Simulation summary

Be2HBO3F2 in P1
functional: HSE
magnetic moment: 0.00 Bohr magnetons per atom

AgVF₇ in P-1, No. 2
functional: r2SCAN+U
magnetic moment: 0.00 Bohr magnetons per atom